- BMg2O5Sc [Pbam], conduction-band electrons: HSE06 + SOC peak thermoelectric power factor per relaxation time at room temperature 12 ×10¹⁰ W/(m K² s), peak thermoelectric power factor per relaxation time at 600 K 30 ×10¹⁰ W/(m K² s), peak thermoelectric power factor per relaxation time at 900 K 45 ×10¹⁰ W/(m K² s)
- ordered ZrTe0.5S1.5 [C2/m], conduction-band electrons: HSE06 + SOC (S²σ/τ)_max at room temperature subject to abs(S) ≥ 100 μV/K 15 ×10¹⁰ W/(m K² s)
- ordered CuIn0.5Al0.5S2 [I-42m], conduction-band electrons: HSE06 + SOC (S²σ/τ)_max at T = 900 K subject to abs(S) ≥ 100 μV/K 9.6 ×10¹⁰ W/(m K² s)
- HSeY [P-6m2], p-type carriers: HSE06 + SOC peak thermoelectric power factor per relaxation time at room temperature 2.8 ×10¹⁰ W/(m K² s), peak thermoelectric power factor per relaxation time at 600 K 7.4 ×10¹⁰ W/(m K² s), peak thermoelectric power factor per relaxation time at 900 K 13 ×10¹⁰ W/(m K² s)
- NiP2Se6 [C2], conduction-band electrons: r²SCAN + SOC (remark: The undoped crystal's own electrons and holes change the coefficient by 10 μV/K or more up to 10¹⁹ per cm³ at 300 K, up to 10²⁰ at 600 K and up to 10²¹ at 900 K, and the second set's often at heavier doping and lower temperature too. Those values hang on the gap, and on giving electrons and holes the same relaxation time. r2SCAN usually makes a gap too narrow. HSE06 gives these bands a gap of 0.56 eV) peak thermoelectric power factor per relaxation time at room temperature 17 ×10¹⁰ W/(m K² s), peak thermoelectric power factor per relaxation time at 600 K 32 ×10¹⁰ W/(m K² s), peak thermoelectric power factor per relaxation time at 900 K 34 ×10¹⁰ W/(m K² s)
- Bi2Ca2Se5 [P-3m1], p-type carriers: HSE06 + SOC (S²σ/τ)_max at T = 900 K subject to abs(S) ≥ 100 μV/K 6.7 ×10¹⁰ W/(m K² s)
- Bi2O2Se [I4/mmm], p-type carriers: r²SCAN + SOC (remark: The undoped crystal's own electrons and holes change the coefficient by 10 μV/K or more up to 10¹⁸ per cm³ at 600 K and up to 10¹⁹ at 900 K, and the second set's often at heavier doping and lower temperature too. Those values, of which some even have their sign reversed, hang on the gap, and on giving electrons and holes the same relaxation time. r2SCAN usually makes a gap too narrow. HSE06 gives these bands a gap of 0.82 eV) peak thermoelectric power factor per relaxation time at room temperature 25 ×10¹⁰ W/(m K² s), peak thermoelectric power factor per relaxation time at 600 K 79 ×10¹⁰ W/(m K² s), peak thermoelectric power factor per relaxation time at 900 K 120 ×10¹⁰ W/(m K² s)
- B6O12SZn4 [I-43m], p-type carriers: r²SCAN + SOC (remark: The holes are so heavy that they may hop rather than move in bands, which the calculation assumes) peak thermoelectric power factor per relaxation time at room temperature 23 ×10¹⁰ W/(m K² s), peak thermoelectric power factor per relaxation time at 600 K 25 ×10¹⁰ W/(m K² s), peak thermoelectric power factor per relaxation time at 900 K 26 ×10¹⁰ W/(m K² s)